At the MS-PBEl level, Ir2TiB4 (space group Immm) (cell parameters taken from TiCo2B4) shows an average DOS within approximately ±0.2 eV of the Fermi level of 0.384 states/eV per atom.

At the r2SCAN level, Au2C2N2SeS (space group Pm) (remark: doubtful: it includes the strain energy of another functional's geometry) shows a ΔHf of 0.40 eV atom⁻¹.

At the r2SCAN level, Ni2Pd4Cu3Sn3 (space group P3m1) shows an average DOS within approximately ±0.4 eV of the Fermi level of 0.462 states/eV per atom.

At the SCAN+rVV10 level, Al3As2Sb (space group Immm) (remark: doubtful: it includes the strain energy of another functional's geometry) shows a ΔHf of -0.14 eV atom⁻¹.

According to PBEsol, RhTi8 (space group I4/mmm) has a mean atomic volume of 15.8 Å³/atom.

At the PBEsol level, AgLaPbSe3 (space group P2_1/m) shows a ΔHf of -1.00 eV atom⁻¹.

At the SevenNet-l3i5 (machine-learned potential) level, Ni4Pt2Fe3Mn3 (space group P2/m) (remark: doubtful: it relaxed to a cell whose proportions differ from the given one's by over 8%) shows a ΔHf of -0.11 eV atom⁻¹.

At the r2SCAN level, cadmoselite (cadmium selenide) (strained +6.75% in shear between [0001] and [11-20]) shows an electron band mass of 0.10 m₀. When unstrained CdSe (wurtzite, P63mc) is measured, the electron mass is 0.13 m_e (300 K).

According to r2SCAN, V5Ta4 (space group P-3m1) (cell parameters taken from Ta4Nb5) (remark: doubtful) has a Hill shear modulus of 40.47 GPa, a modulus of elasticity (Hill average) of 103.8 GPa, a C11 of 134.8 GPa, a C12 of 53.63 GPa, a C13 of 48.60 GPa and a C33 of 142.6 GPa.

At the PBEsol level, Pt6Pd5Si (space group Cmmm) shows a calculated energy gap of 0.00 eV.

According to PBEsol, RbNaBa2P2 (space group P-4m2) (remark: doubtful) has a static relative permittivity of 12.7.

According to PBEsol, Co5FeMn6 (space group Immm) has a magnetic moment of 1.91 μ_B/atom.